| compound | symmetry | theory | result |
|---|---|---|---|
| hexagonal ordered W$_{0.75}$Mo$_{0.25}$Te$_{1.5}$Se$_{0.5}$ | #187 | r²SCAN+rVV10 | tungsten phonon band centre 150 cm^-1; molybdenum phonon band centre 211 cm^-1; tellurium phonon band centre 145 cm^-1; selenium phonon band centre 186 cm^-1 |
| α-zinc metaphosphate | - | r2SCAN | zinc phonon band centre 173 cm^-1; phosphorus phonon band centre 640 cm^-1; oxygen phonon band centre 538 cm^-1 |